DFT results

bare W(110) surface, reaction [C5H7O2]* + Zr(NMe2)4 → NMe2* + [C5H7O2]Zr(NMe2)3* (Zr(NMe2)4 = tetrakis(dimethylamido)zirconium) at a full inhibitor layer of acetylacetone (enol) (bound by Hacac → C5H7O2* + ½ H2; 2.7 per nm²), cell footprint 1.48 nm² by r2SCAN+rVV10 (remark: not checked against measurements) => adsorbed-product state energy with respect to the isolated reactants 0.64 eV
Ta at the Mo Σ3 (112) symmetric tilt GB with [1-10] tilt axis (bcc), segregation site: most open Mo, boundary area per solute atom = 0.73 nm² by r²SCAN (remark: this method missed its lab check) => E_seg relative to a substitutional site in bulk Mo (negative if bound) 0.03 eV
a-InGaZnO4 obtained at a quenching rate of 3 K ps⁻¹, Ga atom (bonded to 5 O; to 4 O without the defect; 2.66 Å from the defect) at interstitial H (charge -1; as a hydroxyl; nearest metals Zn at 2.5 Å, Zn at 2.6 Å, Ga at 2.7 Å, Zn at 2.8 Å and Ga at 3.2 Å) by r²SCAN (remark: such values missed their lab check; a learned potential made the glass; metals trap two of the electrons, and in HSE06 such forms are almost never as stable as charge +1; includes a lasting rearrangement of the glass) => ⁷¹Ga C_Q -6.0 MHz, quadrupolar asymmetry 0.23
clean (-111) surface of monoclinic HfO2, ordered monolayer of the sulfonic acid C6H6O3S (R-SO3H → RSO3* + H*, R = phenyl, H* on a surface anion) by rev-vdW-DF2 (remark: this kind of calculation missed its lab check) => most favorable packing density by energy per molecule (2.29 or 4.58) 2.29 molecules/nm²
gas-phase dissociation iPrOH⁺ → (CH3)2COH⁺ + H, parent molecule: isopropanol by ωB97M-V//ωB97X-D3(BJ) (remark: not checked against measurements) => dissociation energy at 0 K 0.15 eV
Si-O bond-breaking step for hydrogen silsesquioxane (cluster model SiH(OSiH3)2-OSiH3) reacting with HF in water, associative attack at 1 molar etchant, with 3 more water molecules included explicitly by PBE0-D3(BJ)/SMD//B3LYP-D4 (remark: this method missed its lab check) => G_rel of the reactant complex (RC) at 25 °C, with the infinitely separated reactants set to zero 39.5 kJ/mol, ΔG_TS1 referenced to the separate reactants (Si–F bond making and H transfer, T = 25 °C) 63.5 kJ/mol, Gibbs free energy of the first intermediate (adduct) relative to the separated reactants at 25 °C 53.5 kJ/mol, G_rel of intermediate 2 (adduct, 25 °C, reference: reactants at infinite separation) 51.4 kJ/mol, Gibbs free energy of TS3 (Si-O bond cleavage) relative to the separated reactants at 25 °C 53.1 kJ/mol, relative Gibbs energy of the post-reaction complex (25 °C, separated reactants as zero) 30.3 kJ/mol
slab model of the antipolar orthorhombic Pbca Hf0.5Zr0.5O2 (100) surface (free-standing, 6 cation layers), Miller indices referred to a 10.0 × 5.2 × 5.1 Å cell, alternating Hf and Zr planes, 2 H2O adsorbed per 27 Å² cell on each surface by r2SCAN+rVV10 (remark: not checked against measurements) => percent change in the distance between cation planes 1 and 2 with respect to the bulk (counting inward from each surface and averaging the two) -0.1 %, percent change in the distance between cation planes 2 and 3 with respect to the bulk (counting inward from each surface and averaging the two) -0.1 %, percent change in the distance between cation planes 3 and 4 with respect to the bulk (counting inward from each surface and averaging the two) 0.1 %
SiF3 + O⁻ channel of DEA to gaseous SiF3O by CCSD(T)//ωB97X-D3(BJ) (remark: not checked against measurements) => thermodynamic threshold energy at 0 K 3.55 eV
Si(100)-(2×1):Cl with one Cl per dimer atom, Si2H6 adsorbed, cell footprint 1.18 nm² by r2SCAN+rVV10 (remark: a lower, reacted state exists) => d(Si_ads–Cl_surf), shortest 3.67 Å
EI fragmentation of gaseous P(SH) to P⁺ (P(SH) + e⁻ → P⁺ + SH + 2e⁻) by ωB97M-V//ωB97X-D3(BJ) (remark: not checked against measurements; a ground state's spin is unsure) => thermodynamic threshold energy at 0 K 13.04 eV
bare AlN(10-10), O atom (in CH3O; bonded to C, and to Al of the surface) of reacted MeOH (split into CH3O (on Al) and H (on N)), coverage 1.08 per nm² by r2SCAN on r2SCAN+rVV10 geometries (remark: other products may be lower) => atoms-in-molecules (AIM) charge on O in the ground state -1.42 e, Bader charge on O in the core-hole state, including the charge of the hole -0.78 e, Bader electrons gained by the adsorbate upon core-hole creation (overestimates the charge transfer) 0.14
bare, unpassivated NiSi(010) (space group No. 62, Pnma setting, b shortest), surface Ni atom (bonded to 5 Si, and to Ga of the adsorbate; 0.1 Å below the adsorbate-free surface's top heavy atom) beside reacted GaEt3 (split into C2H5Ga (on Ni) and 2 × C2H5 (on Si)), adsorbed at an areal density of 0.89/nm² by r2SCAN+rVV10 (remark: the thin slab distorts; the surface is metastable, as it has a lower form; other products may be lower) => minimum Ni–Si bond length 2.29 Å, distance from Ni to its farthest bonded Si neighbor 2.66 Å, surface–adsorbate Ni–Ga bond length 2.35 Å
bare TiN(100), reaction SiMe2(nBu)(NMe2) → C8H20NSi* + H* (by C-H scission, on the surface's metal atoms; SiMe2(nBu)(NMe2) = butyl(dimethylamino)dimethylsilane), 1.16 nm² cell by r2SCAN+rVV10 (remark: not checked against measurements) => adsorbed-product state energy with respect to the isolated reactants -1.37 eV
RuAl (space group Pm-3m), step along [011] on the Al-terminated (100) surface, unreconstructed, stoichiometric single-layer step, from vicinal (2 -1 1) with terrace width 4.2 Å, most stable edge termination in PBEsol at midpoint chemical potentials, its lowest-coordinated atom being 6-fold coordinated Al, for the 6-fold coordinated Al atom (3.09 Å cutoff) by PBEsol => outward relaxation perpendicular to the vicinal surface relative to the bulk-terminated position -0.17 Å, mean signed deviation of bond lengths from their bulk values -2.4 %
polar orthorhombic (Pca21) ZrO2 with Te on 3.12% of the cation sites, zero external stress, one special quasi-random Zr31TeO64 cell, domain-wall-free switching with interchange of the spacer and polar layers by PBEsol (remark: not checked against measurements) => energy of the switched state referenced to the as-built state, dopants staying on the same sites 0.0 meV per formula unit, half the switched polarization along c 52.5 μC/cm²
the third transition state in the aqueous cleavage of the Zn-O bond of Zn(OH)(H2O)2-OSn(OH)3 (a cluster model of an oxide of In, Ga, Zn or Sn, such as IGZO or ITO) by HF2⁻, 3 further explicit waters, etchant at 1 mol/L, a path on which the metal first binds the new group; at this point: Zn-O breaks by B3LYP-D4/C-PCM => Zn–O distance to the leaving group 3.092 Å, absolute value of the imaginary frequency 44 1/cm
reaction Ta(N(CH3)2)4* → Ta(N(CH3)2)3* + N(CH3)2* on N-terminated ε-TaN(10-11) by r2SCAN+rVV10//rev-vdW-DF2 (remark: the same calculation in rev-vdW-DF2 missed its lab check) => activation energy from the adsorbed reactant 0.03 eV
Hf0.5Zr0.5O2 (polar orthorhombic, No. 29) doped with In and Ta on 6.25% and 6.25% of the cation sites respectively, stress-free, one Hf14Zr14In2Ta2O64 SQS, homogeneous ferroelectric reversal, oxygen shifting across the cation planes via the Pbcm phase by r2SCAN+rVV10 (remark: this method missed its lab check; real films switch at far lower fields) => intrinsic Ec from the steepest slope of the path (forward) 15.6 MV/cm, Ec,int from the path's maximum slope, backward direction 15.5 MV/cm
clean (001)-oriented C54 TiSi2 surface, surface Ti atom (bonded to 8 Si, and to Cl of the adsorbate; 0.1 Å above the adsorbate-free surface's top heavy atom) beside intact adsorbed MoO2Cl2, adsorbed at an areal density of 0.64/nm² by PBEsol ΔSCF on r2SCAN+rVV10 geometries (remark: its lab check passed, but had no case like this; the thin slab distorts; the surface is metastable, as it has a lower form; partly dissociated, with a bond stretched by over 18%; its calibration, in a metal, may not carry over; at best metastable, as a reacted form is lower) => binding energy of the Ti 2p3/2 photoemission line (zero at the Fermi level, calibrated using one measured line) 454.04 eV
1,3-dimethylimidazol-2-ylidene adsorbed on bare Ru(0001), molecularly adsorbed at 0.99 per nm² by vdW-DF2 (remark: the same calculation in r2SCAN+rVV10 missed its lab check) => energy of adsorption, negative when adsorption is favorable -1.09 eV
C (space group Fd-3m), Sb on C's site, charge +1, atom: C with 3 C at 1.51 Å and 1 Sb at 1.87 Å, 1.9 Å from the defect by HSE06 ΔSCF on r2SCAN geometries (remark: such values missed their lab check) => C 1s BE shift vs. pristine crystal 0.18 eV
gas-phase reaction InBr3 → InBr2 + Br by a collision-limit estimate on ωB97M(2)//PBE0-D3(BJ) (remark: not checked against measurements) => log10 of the upper limit to the high-pressure-limit rate constant (s⁻¹) at 200 °C -17.0, log10 of the upper limit to the high-pressure-limit rate constant (s⁻¹) at 300 °C -11.0, log10 of the upper limit to the high-pressure-limit rate constant (s⁻¹) at 400 °C -6.8
α-Al2O3, hydrogen–carbon defect pair (H_i–C_O), charge -1, C1 symmetry, local vibrational mode: the 3rd highest of 4, an asymmetric Al-C-Al stretch by r²SCAN (remark: its lab check passed, but had no case like this) => harmonic wavenumber 1028 1/cm, ω_harm (defect H → D) 1012 1/cm, harmonic frequency with ¹³C substituted for ¹²C at the defect C atom 1000 1/cm
gaseous Al(SiH3)F2 by ωB97X-D3(BJ) => μ 1.78 D
amorphous SiO2 functionalized with Si-CH3 at 4.1 groups per nm², etch step (*O)3Si(CH3) + HF(g) + NH3(g) → (*O)3SiF + CH4(g) + NH3(g) (HF replacing CH3, with NH3 as the proton's relay), initial coordination shell of the reacting Si: 3 O at 1.62, 1.64 and 1.67 Å plus 1 C at 1.85 Å, scissile bond 1.85 Å, supercell area 1.45 nm² by transition-state theory on HSE06-D3(BJ)//r2SCAN+rVV10 with a CCSD(T) cluster correction (remark: r2SCAN+rVV10 missed its lab check on barriers; a lower path may exist; may include the release of crowding strain; one patch of a glass that a learned potential made; one site of one small amorphous model) => log base 10 of the per-second reaction rate constant of the adsorbed species at 25 °C -28.2, log base 10 of the per-second reaction rate constant of the adsorbed species at 250 °C -11.3, log base 10 of the per-second reaction rate constant of the adsorbed species at 600 °C -2.3
MoP (space group P-6m2), free-standing 0.8 nm thick (0001) film, 5 atomic layers, both faces Mo-terminated, with 5.5 O atoms/nm² adsorbed in an ordered layer on the top face, 300 K, current along [11-20] by RPBE on rescaled r2SCAN geometries (remark: not checked against measurements) => conductance per unit width in the ballistic limit 6.11 G₀/nm, ballistic conductance per unit area 0.592 ×10¹⁵ S/m², area-normalized ballistic conductance relative to bulk 0.979, ratio of electrical conductivity to that of the bulk for a common constant relaxation time 0.425
one Au adatom on free-standing monolayer 1T-PtSe2 with one Pt vacancy by RPBE on r2SCAN+rVV10 geometries (remark: the same calculation in r2SCAN+rVV10 missed its lab check; a much deeper state that heals the lattice may be missing; a lower state that displaces an atom of the sheet isn't counted) => E_bind at the most favourable binding site, free-atom reference, positive when bound 1.85 eV, energy at the most stable site relative to an adatom on the pristine sheet -1.14 eV
GaN (space group P63mc), γ-line for a rigid shift of 1/3[-1-123] on the (11-22) plane, d = 1.02 Å between the atomic planes on either side of the cut by r²SCAN => slip vector magnitude 6.084 Å
an isolated pair of neutral Ca and Te atoms, lowest electronic state found, head-on collision, by centre-of-mass energy by scalar-relativistic MP2 (remark: not checked against measurements) => internuclear separation at closest approach for E = 1000 eV 0.607 Å, internuclear separation at closest approach for E = 3000 eV 0.415 Å
4H-SiC (space group P63mc), fluorine–chlorine defect pair (F_i–Cl_C), 4H polytype, charge 0, on the C site with 4 Si at 1.88 to 1.90 Å, atom: Si with 3 C at 1.85 Å and 3 Si at 2.48 to 2.54 Å, 2.7 Å from the defect by HSE06 ΔSCF on r2SCAN geometries (remark: such values missed their lab check; the frozen core may make Si's shifts 10 to 20% too large) => Si 2p binding energy shift with respect to the corresponding site in the pristine bulk -1.32 eV, Si 2p BE shift referenced to the mean over Si sites in the pristine host -1.34 eV
wurtzite BeO (space group P63mc), antimony substitutional on beryllium (Sb_Be), q = +1 by PBEsol => Sb self-force constant along the softest principal axis 23.2 eV/Å², intermediate principal value of the onsite force-constant tensor Φii of the antimony atom 23.4 eV/Å², on-site IFC of Sb (stiffest axis) 23.4 eV/Å²
gaseous Pt(PF3)3, name: tris(trifluorophosphine)platinum by ωB97M-V//ωB97X-D3(BJ) => proportion of P 3p character in the extra electron's orbital in the optimised anion structure 61 %, proportion of F 2p character in the extra electron's orbital in the optimised anion structure 11 %, proportion of the added electron's orbital lying outside the occupied shells of the free atoms at the optimized anion geometry 25 %, root-mean-square orbital radius r_rms of the excess electron (relaxed anion) 2.3 Å